We ran r²SCAN+rVV10 on Ba2ZnHfTe5 [Cmc21] and found that its conduction-band effective mass along a is 0.17 m_e, its electron effective mass along c is 1.2 m_e and its electron effective mass along b is 4.5 m_e. When SrSmAlO4 [I4mm] is calculated with r²SCAN, the effective mass of electrons in the (001) plane is 0.50 m_e and the electron effective mass along c is 0.72 m_e. When Sr3Sc2O6 [I4/mmm] is calculated with r²SCAN, the effective mass of electrons in the (001) plane is 0.89 m_e. When TlICl2 [P63/mmc] is calculated with r²SCAN+rVV10, the effective mass of electrons in the (001) plane is 2.2 m_e and the electron effective mass along c is 0.52 m_e.